When orthorhombic Na4AuH3 (Fmmm) is calculated with DFT (r2SCAN) (remark: doubtful: it includes the strain energy of another functional's geometry), the E_f is -0.2 eV atom⁻¹.
We ran SOGGA11 on tetragonal Ta4RhSn (I422) and found that its E_f is -0.1 eV atom⁻¹.